Computed values

1. orthorhombic SnPbTe2 (Amm2, #38): DFT (PBEsol) calculated Eg^dir 0.630 eV
2. Cd2ZnSeTe2 (I-4m2), (100) surface, 4.4 Å film: TASK calculated Eg^dir 2.994 eV